Simulation summary

compound & symmetry & method & average electron effective mass [m_0] \\
\hline
rhombohedral lithium aluminum selenide & R3m & TASK & 0.26 \\